* orthorhombic Nb$_{2}$Zr (Fmmm, No. 69), (010)-oriented surface, 9.9 Å slab: DFT-PBE mean nearest-neighbour distance 2.834 Å, film thickness measured between the outermost atomic centers 7.558 Å, shortest nearest-neighbor distance 2.729 Å
* NTi, (110)-oriented surface, 5.9 Å slab: DFT-PBEsol mean nearest-neighbour distance 1.997 Å, film thickness measured between the outermost atomic centers 4.400 Å, shortest nearest-neighbor distance 1.960 Å
* hexagonal GaP, (11$\bar{2}$0)-oriented surface, 15.3 Å slab: DFT-PBEsol mean nearest-neighbour distance 2.333 Å, film thickness measured between the outermost atomic centers 13.77 Å, shortest nearest-neighbor distance 2.292 Å
* Ti, (0001) film, about 14 Å thick, with Co for the outermost Ti: DFT-PBE mean nearest-neighbour distance 2.554 Å, thickness t measured between outermost atomic centres 10.46 Å, minimum distance d$_{min}$ from a substitution site to any atom in the rest of the slab 2.395 Å
* hexagonal HfMoN$_{2}$ (P$\bar{6}$m2, No. 187), (11$\bar{2}$0)-oriented surface, 7.4 Å slab: DFT-PBE mean nearest-neighbour distance 2.118 Å, film thickness measured between the outermost atomic centers 6.086 Å, shortest nearest-neighbor distance 2.012 Å
* HfTiSi2C4 (P3m1), (11-20) surface, 4.9 Å film: DFT-PBE mean nearest-neighbour distance 1.896 Å, film thickness measured between the outermost atomic centers 3.594 Å, shortest nearest-neighbor distance 1.787 Å
* t-HfO$_{2}$, (100)-oriented surface, 8.9 Å slab: DFT-PBEsol (remark: doubtful) mean nearest-neighbour distance 2.038 Å, shortest nearest-neighbor distance 1.991 Å
* trigonal As$_{2}$O$_{6}$Pb (P$\bar{3}$1m, No. 162), (11$\bar{2}$0)-oriented surface, 7.5 Å slab: DFT-PBE mean nearest-neighbour distance 1.870 Å, film thickness measured between the outermost atomic centers 7.359 Å, shortest nearest-neighbor distance 1.716 Å
* CuTiSn (P63mc), (10-10) surface, 11.5 Å film: DFT-PBE mean nearest-neighbour distance 2.673 Å, film thickness measured between the outermost atomic centers 10.40 Å, shortest nearest-neighbor distance 2.553 Å
* NbMo2 (Fmmm), (100) surface, 6.4 Å film: DFT-PBE mean nearest-neighbour distance 2.615 Å, film thickness measured between the outermost atomic centers 4.857 Å, shortest nearest-neighbor distance 2.573 Å
* orthorhombic ordered Sn$_{0.5}$Si$_{0.5}$O$_{2}$ (Cmmm, No. 65), (010)-oriented surface, 13.0 Å slab: DFT-PBE mean nearest-neighbour distance 1.864 Å, film thickness measured between the outermost atomic centers 12.23 Å, shortest nearest-neighbor distance 1.758 Å
* monoclinic BiSbSe$_{3}$ (Cm, No. 8), freestanding sheet, 2 monolayers: PBE+D3(BJ) mean nearest-neighbour distance 2.709 Å, thickness t measured between outermost atomic centres 16.16 Å, mean interlayer d-spacing 9.193 Å
* Sn2Ge2SeTe3 (Cm), (010) surface, 4.3 Å film: DFT-PBE mean nearest-neighbour distance 2.768 Å, film thickness measured between the outermost atomic centers 2.336 Å, shortest nearest-neighbor distance 2.592 Å
* ordered HfSe$_{1.25}$S$_{0.75}$, freestanding sheet: DFT (LDA) mean nearest-neighbour distance 2.563 Å, thickness t measured between outermost atomic centres 3.186 Å, lattice constant a 7.287 Å, b-axis lattice constant 12.62 Å, mean bond length at the S site for 3-fold coordination 2.517 Å, mean bond length at the Se site for 3-fold coordination 2.641 Å
* O$_{2}$S$_{2}$Se$_{2}$Sn$_{3}$, freestanding sheet: DFT-PBEsol mean nearest-neighbour distance 2.334 Å, thickness t measured between outermost atomic centres 3.352 Å, lattice constant a 6.101 Å, b-axis lattice constant 6.104 Å, mean bond length at the Se site for 3-fold coordination 2.677 Å, mean bond length at the O site for 3-fold coordination 2.129 Å
* tetragonal AlGaNiPd (P4mm, No. 99), (110)-oriented surface, 8.3 Å slab: DFT-PBEsol mean nearest-neighbour distance 2.468 Å, film thickness measured between the outermost atomic centers 6.616 Å, shortest nearest-neighbor distance 2.358 Å
* hexagonal close-packed Rh, (0001)-oriented surface, 17.5 Å slab: DFT-PBE mean nearest-neighbour distance 2.690 Å, film thickness measured between the outermost atomic centers 15.32 Å, shortest nearest-neighbor distance 2.679 Å
* Cu, (110)-oriented surface, 13.9 Å slab: DFT-PBEsol mean nearest-neighbour distance 2.488 Å, film thickness measured between the outermost atomic centers 12.46 Å, shortest nearest-neighbor distance 2.455 Å
* 4H-SZn, (10$\bar{1}$0)-oriented surface, 6.7 Å slab: DFT-PBE mean nearest-neighbour distance 2.258 Å, film thickness measured between the outermost atomic centers 6.037 Å, shortest nearest-neighbor distance 2.205 Å
* ordered In$_{0.5}$Ga$_{0.5}$N, (11$\bar{2}$0)-oriented slab, film thickness ~8 Å, plane indexed on the ordered lattice, Y replacing the outermost In atoms: DFT (LDA) mean nearest-neighbour distance 1.958 Å, thickness t measured between outermost atomic centres 7.208 Å, minimum distance d$_{min}$ from a substitution site to any atom in the rest of the slab 2.149 Å
* InP, (110)-oriented slab, ~10 Å thick, outermost In replaced by Ga: DFT-PBE mean nearest-neighbour distance 2.602 Å, thickness t measured between outermost atomic centres 7.630 Å, minimum distance d$_{min}$ from a substitution site to any atom in the rest of the slab 2.488 Å
* BiAsO4 (I41/a), (001) surface, 8.7 Å film: DFT-PBEsol mean nearest-neighbour distance 1.835 Å, film thickness measured between the outermost atomic centers 7.577 Å, shortest nearest-neighbor distance 1.698 Å
* MoAg (P21/m), (010) surface, 8.2 Å film: DFT-PBEsol mean nearest-neighbour distance 2.505 Å, film thickness measured between the outermost atomic centers 6.389 Å, shortest nearest-neighbor distance 2.315 Å
* Zn5S2SeTe2 (Imm2), (010) surface, 8.2 Å film: DFT-PBE mean nearest-neighbour distance 2.434 Å, film thickness measured between the outermost atomic centers 7.076 Å, shortest nearest-neighbor distance 2.295 Å
* FeB-type TiSi (Pnma), (100) surface, 12.9 Å film: DFT-PBEsol mean nearest-neighbour distance 2.451 Å, film thickness measured between the outermost atomic centers 11.32 Å, shortest nearest-neighbor distance 2.369 Å
* hcp Pd (P6$_{3}$/mmc, No. 194), (10$\bar{1}$0)-oriented surface, 14.1 Å slab: DFT-PBEsol mean nearest-neighbour distance 2.685 Å, film thickness measured between the outermost atomic centers 12.12 Å, shortest nearest-neighbor distance 2.670 Å
* monoclinic Ni$_{5}$Pd (C2/m, No. 12), (100)-oriented surface, 3.8 Å slab: DFT-PBEsol mean nearest-neighbour distance 2.358 Å, film thickness measured between the outermost atomic centers 2.312 Å, shortest nearest-neighbor distance 2.311 Å
* monoclinic AsS$_{6}$TaV$_{2}$ (Cm, No. 8), freestanding sheet, 1 layer thick: PBE+D3(BJ) mean nearest-neighbour distance 2.259 Å, thickness t measured between outermost atomic centres 4.220 Å, lattice constant a 5.581 Å, b-axis lattice constant 10.01 Å
* IrO2 (P42/mnm), (100) surface, 9.1 Å film: DFT-PBE mean nearest-neighbour distance 1.970 Å, film thickness measured between the outermost atomic centers 8.811 Å, shortest nearest-neighbor distance 1.960 Å
* orthorhombic CSi (Pmma, No. 51), (100)-oriented surface, 4.5 Å slab: DFT-r2SCAN mean nearest-neighbour distance 1.742 Å, film thickness measured between the outermost atomic centers 3.194 Å, shortest nearest-neighbor distance 1.506 Å
* orthorhombic N$_{2}$OTi$_{2}$ (Cmc2$_{1}$, No. 36), (010)-oriented surface, 9.1 Å slab: DFT-PBE mean nearest-neighbour distance 1.825 Å, film thickness measured between the outermost atomic centers 8.810 Å, shortest nearest-neighbor distance 1.762 Å
* face-centered cubic In, (110)-oriented surface, 9.8 Å slab: DFT (LDA) mean nearest-neighbour distance 3.137 Å, film thickness measured between the outermost atomic centers 7.721 Å, shortest nearest-neighbor distance 3.133 Å